Computed values

| Crystal | Symmetry | Case | Theory | Result | experiment |
|---|---|---|---|---|---|
| La2PtCuAl4 intermetallic | Amm2, no. 38 | - | DFT-PBEsol | density 6.577 g/cm³; mean distance to the nearest neighbour 2.642 Å; lattice constant a 6.967 Å; lattice constant b 4.184 Å; lattice constant c 11.16 Å; mean distance from the La site to its first shell of neighbours 3.462 Å | - |
| VNi5 | C2/m | - | DFT (r2SCAN) | density 8.889 g/cm³; mean distance to the nearest neighbour 2.449 Å; lattice constant a 7.893 Å; lattice constant b 3.458 Å; lattice constant c 4.984 Å; β of the conventional cell 108.9 ° | - |
| MgCd3Po4 | P-43m, no. 215 | - | hybrid DFT (HSE06) | density 6.521 g/cm³; mean distance to the nearest neighbour 2.900 Å; lattice constant a 6.731 Å; mean distance from the Cd site to its 4 nearest neighbours 2.924 Å | - |
| NiAg4Cu3 intermetallic | C2/m, no. 12 | - | DFT (r2SCAN) | density 9.857 g/cm³; mean distance to the nearest neighbour 2.701 Å; lattice constant a 9.444 Å; lattice constant b 5.468 Å; lattice constant c 5.403 Å; β of the conventional cell 124.7 ° | - |
| VCu5 intermetallic | Cmmm, no. 65 | - | DFT (r2SCAN) | density 8.380 g/cm³; mean distance to the nearest neighbour 2.535 Å; lattice constant a 3.730 Å; lattice constant b 10.67 Å; lattice constant c 3.671 Å; mean distance from the Cu site to its 12 nearest neighbours 2.580 Å | - |
| SnSi2O6 | C222, no. 21 | - | DFT (r2SCAN) | density 3.091 g/cm³; mean distance to the nearest neighbour 1.646 Å; lattice constant a 5.188 Å; lattice constant b 9.558 Å; lattice constant c 5.869 Å; mean distance from the Sn site to its 4 nearest neighbours 1.923 Å | - |
| W | Fd-3m | - | DFT (r2SCAN) | density 18.38 g/cm³; mean distance to the nearest neighbour 2.752 Å; lattice constant a 7.359 Å; mean distance from the W site to its first shell of neighbours 2.878 Å | W (Im-3m): density = 19.25 g/cm³ (near STP) |
| PtPdSb4 (platinum palladium antimonide) | Imma, no. 74 | - | DFT (r2SCAN) | density 9.136 g/cm³; mean distance to the nearest neighbour 2.850 Å; lattice constant a 9.327 Å; lattice constant b 13.17 Å; lattice constant c 9.332 Å | - |
| Sr4Hg5La intermetallic | P4/mmm, no. 123 | - | DFT (r2SCAN) | density 8.025 g/cm³; mean distance to the nearest neighbour 3.406 Å; lattice constant a 3.952 Å; lattice constant c 19.77 Å; mean distance from the Hg site to its first shell of neighbours 3.540 Å | - |
| Sr2UMgO6 (strontium uranium magnesium oxide) | Fm-3m, no. 225 | - | DFT-PBEsol | density 6.439 g/cm³; mean distance to the nearest neighbour 2.213 Å; lattice constant a 8.195 Å; mean distance from the Mg site to its 6 nearest neighbours 2.039 Å | - |
| Cs2AgBiCl6 double perovskite | Fm-3m, no. 225 | -1.5% biaxial strain in the (001) plane | hybrid DFT (HSE06) | density 4.149 g/cm³; mean distance to the nearest neighbour 2.906 Å; shortest distance from Ag to its first shell of neighbours 2.675 Å; longest distance from Ag to its first shell of neighbours 2.824 Å; strain normal to the (001) plane 1.548 % | - |
| La4Al3InO12 | P-1 | - | DFT (r2SCAN) | density 6.701 g/cm³; mean distance to the nearest neighbour 2.006 Å; lattice constant a 5.459 Å; lattice constant b 5.493 Å; lattice constant c 7.797 Å; mean distance from the Al site to its 6 nearest neighbours 1.923 Å | - |
| MnPtCoSn intermetallic | F-43m, no. 216 | - | DFT (r2SCAN) | density 11.56 g/cm³; mean distance to the nearest neighbour 2.712 Å; lattice constant a 6.264 Å; mean distance from the Pt site to its 8 nearest neighbours 2.712 Å | - |
| ZrW2Se4Te2 | P3m1 | - | r²SCAN+rVV10 | density 8.061 g/cm³; mean distance to the nearest neighbour 2.674 Å; lattice constant a 3.367 Å; lattice constant c 21.61 Å; mean distance from the Zr site to its 6 nearest neighbours 2.934 Å | - |
| Sr2VS4 (strontium vanadium sulfide) | I4/mmm, no. 139 | - | DFT (r2SCAN) | density 3.695 g/cm³; mean distance to the nearest neighbour 2.534 Å; lattice constant a 4.538 Å; lattice constant c 15.47 Å; mean distance from the S site to its first shell of neighbours 2.356 Å | - |
| Ba2AgHg4Sb3 | P-4m2 | - | DFT (r2SCAN) | density 8.534 g/cm³; mean distance to the nearest neighbour 3.044 Å; lattice constant a 5.379 Å; lattice constant c 10.43 Å; mean distance from the Hg site to its first shell of neighbours 2.932 Å | - |